WC predicts that Sr2ZrRuO6 (No. 123) (remark: not the ground state) has a magnetic moment of 0.19 μB/atom.